Computed values

## VTi2CN2(0 1 0) [Immm, #71], 6.2 Å thick film
LDA results
work function φ: 3.83 eV

## ordered YSc0.5Al0.5N2 [R3m, #160]
PET-OMAD-S (machine-learned potential) results
ΔH_f: -1.66 eV/atom

## ordered Mg0.5Zn0.5O(11-20) [P3m1, #156], 8.2 Å thick film
LDA results
electron affinity: 4.00 eV

## ordered MgS0.5Se0.5 [P4/mmm, #123]
SevenNet-l3i5 (machine-learned potential) results
ΔH_f: -1.29 eV/atom

## Ni6CoMn [P4/mmm, #123], V_Co^{0} center, periodic cell with 32 atoms
PBEsol results
avg. 1NN radial relaxation around the defect (+ outward, − inward): -0.015 Å
maximum host-atom displacement: 0.017 Å

## ordered BiSbS1.5TeSe0.5 [Cm, #8], freestanding sheet, 1-layer
PBE+D3(BJ) results
average nearest-neighbour interatomic distance: 2.689 Å
vertical height h between the lowest and highest atoms: 7.035 Å
a: 4.006 Å
lattice constant b: 14.45 Å

## GeTiO4 [P312, #149]
PBEsol results
remark: doubtful
harmonic mean of the directional hole effective masses: 2.479 mₑ

## Al2GaP2Sb [P3m1, #156], Sb_Ga^{0} center, pure-element reservoirs, 24-atom supercell
MACE-MPA-0 (machine-learned potential) results
E_f: 1.67 eV

## ZrGe (zirconium monogermanide), film, in (10-10) orientation,, approximately 10 Å thick
PBEsol results
remark: doubtful
electronic DOS in a window of about ±0.2 eV centered on the Fermi energy: 0.294 states/eV per atom

## ordered GeSe0.5Te0.5 [P2_1/m, #11], freestanding sheet, 2 monolayers
LDA results
ionization energy: 4.58 eV

## wurtzite aluminum phosphide, Pb_Al center, 1 of 18 replaced
PBEsol results
energy of substitution: 2.36 eV

## TiCo, film, in (110) orientation,, thickness ≈ 8 Å, Zr substituted for the outermost Ti
PBEsol results
average nearest-neighbour interatomic distance: 2.466 Å
vertical height h between the lowest and highest atoms: 6.772 Å
distance from a substituent to the closest unsubstituted atom of the slab: 2.585 Å